Simulation summary

[mBJ] indium gallium aluminum nitride (InGa2Al2N5) in R3m: mh* (harmonic average over directions) = 0.840 m₀
[r²SCAN] Zn5S3SeTe in Imm2: electron band mass = 0.16 m₀